Calculated properties

crystal & space group & method & formation energy [eV per atom] \\
\hline
ScHf$_2$Ir$_3$ & P4/mmm & TM & -0.91 \\